{"formula": "SiH3F* dissociation to SiH3* and F* on NiSi(010) with mixed Ni/Si termination (indexed with b < a < c)", "xc": "rev-vdW-DF2", "remark": "not checked against measurements; a pose with a barely broken bond is lower", "reaction energy (each species adsorbed separately) [eV]": -0.46}
{"formula": "Ti2AlC", "sg": "No. 194", "case": "zirconium diffusion by exchange with a vacancy, on Al's site, paired with a vacancy of Al", "xc": "RPBE on r2SCAN geometries", "remark": "the same calculation in r2SCAN missed its lab check; an upper bound; diffusion in real samples may be far faster", "activation energy of diffusion with equilibrium vacancies (against bulk Al) [eV]": 3.60}
{"formula": "amorphous phase of CaMgSi2O6", "case": "one N2 molecule, at one cell's lowest site, centred 2.45 Å from the nearest atom of the undisturbed glass, closest contact N to O 2.63 Å", "xc": "r2SCAN+rVV10", "remark": "not checked against measurements; a learned potential made the glass", "solution energy (from the free gas, negative if bound) [eV]": 0.13, "zero-point correction to the solution energy [eV]": 0.05}
{"formula": "amorphous In-Ga-Zn oxide (In:Ga:Zn = 3:2:1)", "case": "O atom (bonded to 1 In and 2 Ga at 1.82 to 2.11 Å), defect-free, quenched sample 4", "xc": "HSE06 on r2SCAN geometries", "remark": "such values missed their lab check; a learned potential made the glass", "quadrupole coupling C_Q of ¹⁷O [MHz]": 3.84}
{"formula": "a-InGaZnO (In:Ga:Zn = 1:4:1)", "case": "O atom (bonded to 3 Ga; 3.75 Å from the defect) at an O vacancy (charge +2; the missing O was bonded to 3 Ga; nearest metals Ga at 2.4 Å, Ga at 2.7 Å, Ga at 2.9 Å, Ga at 3.3 Å and Ga at 3.5 Å)", "xc": "r2SCAN meta-GGA", "remark": "such values missed their lab check; a learned potential made the glass", "quadrupole coupling C_Q of ¹⁷O [MHz]": 6.12, "field-gradient asymmetry η": 0.23}
{"formula": "reaction MoCp(CO)2(NO)* → Mo(CO)2(NO)* + (Cp)* on Mo(110) precovered with 9.1 CO per nm²", "case": "1.75 nm² cell", "xc": "harmonic transition-state theory on rev-vdW-DF2", "remark": "this method missed its lab check on clean surfaces' barriers; a lower path may have been missed; any barrier to entering the layer is left out; only an estimate, as no saddle converged; may be too fast, as any rise to the separated fragments isn't counted", "log10 of the reaction probability per collision from the gas (300 °C, if the layer doesn't block it)": -1.0}
{"formula": "reaction 1/2 [RuCl2(CO)3]2(g) + 5/3 Al(C2H5)3(g) → RuAl(s) + 2/3 AlCl3(g) + 5 C2H4(g) + 3 CO(g) + 5/2 H2(g)", "xc": "rev-vdW-DF2", "remark": "this method missed its lab check, putting depositions too far uphill", "electronic reaction energy [eV]": 4.33, "reaction free energy with each gas at 1 bar (200 °C) [eV]": -2.36, "reaction free energy with each gas at 1 bar (300 °C) [eV]": -3.56, "reaction free energy with each gas at 1 bar (400 °C) [eV]": -4.74}
{"formula": "aqueous SiF3-NHSi(CH3)3 + H3PO4 reaction (Si–N cleavage, SiCN cluster model)", "case": "3 further explicit waters, etchant at 1 mol/L, associative path", "xc": "LC-ωPBE-D3(BJ)/SMD//B3LYP-D4", "remark": "this method missed its lab check", "Gibbs energy of the fourth intermediate relative to the separated reactants (adduct, 25 °C) [kJ/mol]": -40.7, "Gibbs energy of the product complex relative to the separated reactants (25 °C) [kJ/mol]": -64.6}
{"formula": "a single Al adatom at a close-packed step of W(110)", "xc": "RPBE", "energy at the step's foot relative to the terrace [eV]": -0.664}
{"formula": "the reaction SiH2F* → SiHF* + H* on Co/Si-terminated CoSi2(110)", "xc": "rev-vdW-DF2", "Si-H distance in the transition state (breaking bond) [Å]": 2.27, "magnitude of the transition state's imaginary frequency (rigid slab) [cm-1]": 410, "net Bader charge on the adsorbate in the transition state [e]": 0.02, "zero-point correction to the forward barrier [eV]": -0.07}
{"formula": "amorphous indium-zinc oxide (2:1 In:Zn)", "case": "In atom (bonded to 5 O and 1 H; to 6 O without the defect; 2.15 Å from the defect) at an O vacancy holding one H (charge +1; as H on metal; the missing O was bonded to 3 In; nearest metals In at 2.0 Å, In at 2.3 Å, In at 2.4 Å, In at 3.1 Å and In at 3.2 Å)", "xc": "LAK on r2SCAN geometries", "remark": "such values missed their lab check, which had only other elements; a learned potential made the glass; the structure isn't a minimum in HSE06", "quadrupole coupling C_Q of ¹¹⁵In [MHz]": -163}
{"formula": "rhombohedral barium titanate", "sg": "No. 160", "case": "point defect Ta_Ti", "xc": "r2SCAN meta-GGA", "Bader charge of the Ta atom (defect charge +1) [e]": 2.97}
{"formula": "H_i in a-Ga2O3", "case": "180-atom sample no. 4", "xc": "DD-PBE0 + transition-state theory with r2SCAN prefactors", "remark": "a learned potential made the glass; the activation energy is too high, to judge by measurements", "log10 of the defect's diffusivity in cm²/s (charge +1, at 100 °C)": -17.5, "log10 of the defect's diffusivity in cm²/s (charge +1, at 200 °C)": -14.1, "log10 of the defect's diffusivity in cm²/s (charge +1, at 300 °C)": -11.9}
{"formula": "the reaction CH3OH* → CH3O* + H* on Al/Cu-terminated η2-CuAl(001) (axes b < c < a)", "xc": "optB88-vdW//rev-vdW-DF2", "remark": "not checked against measurements", "reaction energy (each species adsorbed separately) [eV]": -0.97}
{"formula": "amorphous indium-gallium oxide (3:1 In:Ga)", "case": "O atom (of a hydroxyl; neighbours Ga at 1.91 Å (which has 4 O), In at 2.23 Å (6 O); H at 0.995 Å; 1.0 Å from the defect) at interstitial H (charge -1; as a hydroxyl; nearest metals Ga at 2.3 Å, In at 2.7 Å, In at 2.8 Å, In at 2.9 Å and In at 3.1 Å)", "xc": "r2SCAN meta-GGA", "remark": "not checked against measurements; a learned potential made the glass; metals trap two of the electrons, and in HSE06 such forms are almost never as stable as charge +1; includes a lasting rearrangement of the glass; without the cell's charged background, about 0.2 eV higher per unit of positive charge; with the core hole its sign may differ", "initial-state O 1s binding-energy shift (relative to its element's mean in the defect-free film) [eV]": -0.08, "initial-state O 1s binding-energy shift (relative to the same atom without the defect) [eV]": -0.65}
{"formula": "slab of Pca2_1 HfO2(111) in contact on both sides with the (111) surface of short-circuited nickel electrodes", "case": "6 cation planes thick, fcc Ni strained to fit the film, abrupt single-domain model, polarization counted from cubic fluorite", "xc": "PBEsol on r2SCAN+rVV10 geometries", "remark": "the same calculation in r2SCAN+rVV10 missed its lab check; includes any change in the interface's bonding", "change in the electron barrier on polarization switching (pointing away from the electrode minus toward it) [eV]": -0.03}
{"formula": "one Nb adatom at the A step of Pt(111), the step with a square microfacet", "xc": "transition-state theory on PBEsol", "remark": "the same calculation in r2SCAN+rVV10 missed its lab check on barriers; the adatom is metastable, as it's lower once it enters or rearranges the surface", "rate per path of hopping along the step's foot (25 °C) [s⁻¹]": 2.1e-05, "rate per path of hopping along the step's foot (100 °C) [s⁻¹]": 0.064, "rate per path of hopping along the step's foot (250 °C) [s⁻¹]": 610, "rate per path of hopping along the step's foot (400 °C) [s⁻¹]": 97000}
{"formula": "quartz (silica)", "sg": "No. 154", "case": "nearest-neighbor Li_i–Mg_Si pair, net spin 1 μB at charge +2 and 2 μB at charge +1, in a metastable form at charge +1", "xc": "DD-r2SCAN", "remark": "it has rearranged away from the named sites; the same atoms are lower as another defect; a lower electronic state was found; such values missed their lab check", "vertical emission energy if radiative (electron capture at charge +2) [eV]": 2.87, "vertical photoionization energy (electron release from charge +1) [eV]": 10.06, "vertical emission energy if radiative (hole capture at charge +1) [eV]": 0.52, "vertical photoionization energy (hole release from charge +2) [eV]": 7.71}
{"formula": "MoSi2", "sg": "I4/mmm", "case": "0.2 at.% excess Si", "xc": "r2SCAN + transition-state theory with r2SCAN vibrations", "remark": "this method missed its lab check on diffusion in compounds; a lower path may exist; may not be converged with the cell's size", "Arrhenius activation energy at 300 °C of the net-transport (not tracer) diffusivity of whole formula units (along c) [eV]": 6.61, "log10 of the net-transport (not tracer) diffusivity of whole formula units in cm²/s at 100 °C (along c)": -91.0, "log10 of the net-transport (not tracer) diffusivity of whole formula units in cm²/s at 300 °C (along c)": -59.8, "log10 of the net-transport (not tracer) diffusivity of whole formula units in cm²/s at 400 °C (along c)": -51.2, "prefactor of the net-transport (not tracer) diffusivity of whole formula units (along c) [cm²/s]": 0.02, "activation volume of the net-transport (not tracer) diffusivity of whole formula units (along c) [atomic volumes]": 0.10}
{"formula": "c-silicon", "case": "nearest-neighbor Te_Si–B_Si pair, charge 0, spin 1/2, about Cs symmetry, nucleus: Si with 4 Si at 2.36 Å, 4.5 Å from the atom with the most spin", "xc": "DD-PBE0 on HSE06 geometries", "remark": "the cell is far too small for this state; sensitive to the k-mesh", "net spin on the atom (in its Voronoi cell) [electrons]": 0.002}
{"formula": "scandium trialuminide", "sg": "No. 221", "case": "L12 structure, in biaxial tension in (111), equal strains in the plane, free along its normal", "xc": "r2SCAN meta-GGA", "mean in-plane true stress (at 0.8% biaxial strain) [GPa]": 1.79, "mean in-plane true stress (at 2% biaxial strain) [GPa]": 4.13, "mean in-plane true stress (at 4% biaxial strain) [GPa]": 7.17, "mean in-plane true stress (at 6% biaxial strain) [GPa]": 9.49, "mean in-plane true stress (at 8% biaxial strain) [GPa]": 11.3, "mean in-plane true stress (at 10% biaxial strain) [GPa]": 12.5}
{"formula": "entrance-channel complex of the gas-phase TaH2F3 + BH3 → TaH3F2 + BH2F exchange reaction", "case": "singlet", "xc": "ωB97X-D3(BJ)", "Ta-F distance (bond that the reaction breaks) [Å]": 1.87, "Ta-F Mayer bond order (bond that the reaction breaks)": 1.06, "B-H distance (bond that the reaction breaks) [Å]": 1.26, "B-H Mayer bond order (bond that the reaction breaks)": 0.64, "Ta-H distance (bond that the reaction forms) [Å]": 2.06, "Ta-H Mayer bond order (bond that the reaction forms)": 0.32}
{"formula": "hydrogenated amorphous silicon (a-Si:H) containing 10% hydrogen (H12Si108 supercell)", "case": "reaction Si-Si + CH3OH → Si-OCH3 + H-Si of one molecule with one Si-Si bond, at one 2.36 Å bond picked as typical, with the attacked Si bonded to 4 Si, and the leaving Si to 4 Si at angles of 88°, 102° and 111° to the bond, before the molecule comes", "xc": "r2SCAN+rVV10", "remark": "a learned potential made the glass", "Bader charge of the attacked Si [e]": 0.00, "Bader charge of the leaving Si [e]": 0.04}
{"formula": "gaseous Ni(vtms)(CO)3", "case": "name: tricarbonyl(vinyltrimethylsilane)nickel", "xc": "ωB97M-V without VV10//ωB97X-D3(BJ)", "remark": "not checked against measurements", "mean static electronic polarizability [Å³]": 23.4}